Calculated properties

the aqueous reaction H2O2 + ZrF3(NH2) → NH3 + ZrF3(OOH) (undissociated molecules at 1 mol/L in pure water, no explicit solvent) was studied in PBE0-D3(BJ)/SMD//B3LYP-D4 (remark: checked against only a few measurements), where its reaction free energy at 25 °C equals -69.2 kJ/mol. Within r²SCAN with HSE06 band edges, Al-site Rh in InAlP2 (indium aluminum phosphide) (No. 115) (remark: a lower state may be missing; such peaks were too low in GaN) is found to have an emission maximum assuming radiative hole capture by a center of charge -1 of 1.04 eV. A Si antisite on the Hf site adjacent to H at an interstitial site in hafnon (HfSiO4) (charge -1, atom: O with 2 Si at 1.66 to 1.67 Å and 1 Hf at 2.30 Å, 1.7 Å from the defect) was studied in HSE06 ΔSCF on r²SCAN geometries (remark: such values missed their lab check), where its O 1s core-level shift relative to the perfect crystal equals 1.22 eV. Within harmonic transition-state theory on RPBE//rev-vdW-DF2, the elementary step HCN* → CH* + N* on the Al/Cu-terminated η2-CuAl(001) surface, with cell axes ordered b < c < a (remark: the barrier may be too low, as DFT didn't follow the whole path) is found to have a lg(k_fwd/s⁻¹) at 200 °C of -8.5, a lg(k_fwd/s⁻¹) at 300 °C of -4.8, a lg(k_fwd/s⁻¹) at 400 °C of -2.2, a log10 kb (s⁻¹ per site, unit coverages) at 300 °C of -3.3 and a log10 of the reactive sticking probability at 300 °C of -13.8. Within rev-vdW-DF2, AlH3F* → AlH2F* + H* on the Al-terminated D0₂₃ ZrAl3(110) surface (remark: this method puts whole depositions too far uphill) is found to have a reaction energy E_rxn, non-interacting separate adsorbates of -0.28 eV. A C atom (in C6H13O3V; bonded to 3 H and C; C-C 1.49 Å; one of 2 alike) of the adsorbed product of the step O-VO(OiPr)2* + H → O-VO(OiPr)(OCMe2)* + H2 (earlier: VO(OiPr)3 binds at O-H and loses OiPr as iPrOH) on α-cristobalite SiO2(101) surface with 4.9 single silanol groups per nm² (adsorption density 0.61 nm⁻²) was studied in HSE06 ΔSCF on r²SCAN+rVV10 geometries (remark: not checked against measurements; the product may have lower forms; less sure, as electrons probably drifted into a level that the hole pulls down), where its core-level C 1s binding-energy shift (relative to C bonded to 3 H and C in gaseous VO(OiPr)3) equals 0.73 eV. Within TASK, a silicon vacancy near the interface of HfO2/SiO2 on the (001) surface of Si (Si region, 4.4 Å from its upper (001) boundary with SiO2 (interface no. 1), 4 Si in the site's first coordination shell) (remark: one site in one model; one charge is only metastable; the defect moves or rebonds away from this site; a nearby site is lower; a lower state of another sort isn't counted; not converged with the cell's size; a broken-symmetry spin state; the same calculation in HSE06 missed its lab check) is found to have an E(+2/0) − EV, with EV of Si of -0.08 eV. Si-N bond cleavage in Si(NHSiH3)2(OH)-NHSiH3 (silicon nitride cluster model) by H2O2 in water, O-O bond of H2O2 retained (3 additional explicit water molecules, 1 M etchant, associative mechanism) was studied in PBE0-D3(BJ)/SMD//B3LYP-D4 (remark: this method missed its lab check; the change with temperature is unreliable; ωB97M-V's Si-N barriers are far below those from measured etch rates), where its log10 of the Eyring rate constant per bond (s⁻¹) at 80 °C and 1 M etchant equals -2.6. gaseous Al(MeCp) (name: (methylcyclopentadienyl)aluminium) was studied in G0W0@ωB97X-D3(BJ)//ωB97X-D3(BJ), where its ionisation energy of occupied level 1, counted from the highest, degenerate levels grouped equals 7.9 eV. a free-standing Hf0.5Zr0.5O2 slab (parent phase: antipolar orthorhombic Pbca, orientation: (100), cation layers: 6) (orientation given for a 10.0 Å × 5.2 Å × 5.1 Å cell, alternating hafnium and zirconium planes, biaxial strain ε = +3%, bare surfaces) was studied in HSE06 on r²SCAN+rVV10 geometries (remark: not checked against measurements; it may have no barrier to the lower form; only metastable), where its specific surface energy (mean of both faces, relative to the equally strained crystal) equals 1.64 J/m², its energy relative to the unstrained bulk monoclinic (P21/c) phase equals 619.5 meV per cation and its abs. face-to-face vacuum-level offset equals 0.00 eV. gaseous TiF3(NMe2) (name: (dimethylamido)trifluorotitanium) was studied in binary-encounter-Bethe (BEB) theory on G0W0 levels//ωB97X-D3(BJ) (remark: not checked against measurements), where its total cross section for ionization by electron impact at 70 eV equals 14.2 Å², its total cross section for ionization by electron impact at 100 eV equals 14.6 Å², its total cross section for ionization by electron impact at 200 eV equals 12.6 Å², its total cross section for ionization by electron impact at 500 eV equals 7.91 Å² and its total cross section for ionization by electron impact at 1000 eV equals 4.94 Å². Within optB86b-vdW on r²SCAN geometries, vacancy-assisted Ca migration in Ru-Al compound RuAl (No. 221) (Al-site substitutional–vacancy pair, vacancy also on the Al site) (remark: not checked against measurements; the vacancy wasn't relaxed in its final electronic state; in the lowest pair an atom of Ru has filled the Al vacancy and left its own site empty) is found to have an Eb(solute–vacancy), with Eb > 0 for attraction of 0.65 eV. the Fe_6 cluster on a 1T-PtSe2 monolayer (without surface reaction) was studied in rev-vdW-DF2 (remark: the same calculation in r2SCAN+rVV10 missed its lab check; a larger cell may hold a lower, longer shape; rests on an intact structure that is metastable against reacting with the surface; the flat form may be barely stable, or a saddle; the flat form isn't level), where its ΔE(upright or heaped − flat-lying) equals -0.45 eV. O-site F adjacent to Hf-site Ti in monoclinic HfO2 (O site, CN = 3 (Hf), d_avg = 2.08 Å, M = 0 μB (q = +1), 1 μB (q = 0), metastable at q = 0) was studied in DD-r²SCAN (remark: the host also self-traps holes; such values missed their lab check), where its spectral width of the emission at T = 0 K (h⁺ capture, initial q = 0) equals 0.57 eV. Mg-site Sb in MgZnSe2 (magnesium zinc selenide) (No. 115) (ordered phase of the alloy) was studied in r²SCAN+rVV10, where its minimum Sb–Se interatomic distance in charge state -1 equals 2.74 Å and its Sb displacement from the ideal lattice site, charge state -1 equals 0.89 Å. Within r²SCAN, an In atom (neighbours O at 2.09, 2.11, 2.11 and 2.14 Å; H at 1.99 Å; nearest metal In at 3.14 Å; 1.99 Å from the defect) at an O vacancy holding one H (charge 0; as H on metal; the missing O was bonded to 1 In and 2 Ga; nearest metals In at 2.1 Å, Ga at 2.1 Å, Ga at 2.2 Å, Ga at 3.1 Å and In at 3.4 Å) in amorphous InGaO_x (In/Ga = 1/1) (remark: not checked against measurements; a learned potential made the glass; this method's Ga and In couplings were 30 to 70% too small in two measured radicals; the isotropic part lacks core polarization; this form is never the stable one in HSE06) is found to have a ¹¹⁵In hyperfine tensor average (Axx + Ayy + Azz)/3 of 102 MHz, a principal hyperfine parameter Aii of ¹¹⁵In (smallest in magnitude) of 95.0 MHz, a ¹¹⁵In A-tensor principal value (middle by absolute value) of 96.0 MHz and a largest-magnitude principal value of the ¹¹⁵In hyperfine tensor of 115 MHz.